DFT results

- amorphous HfO2 with 6.7 F per nm², surface Hf atom (bonded to 3 O and 3 F, and to O of the adsorbate; 2.7 Å below the adsorbate-free surface's top heavy atom) beside intact adsorbed Mo(CO)6, coverage 0.84 per nm²: r²SCAN on r²SCAN+rVV10 geometries (remark: one small patch, and a learned potential made the glass; the surface is metastable, as it has a lower form) net Bader charge of the hafnium atom in the ground state 2.69 e, Bader charge on Hf in the core-hole state, including the charge of the hole 2.85 e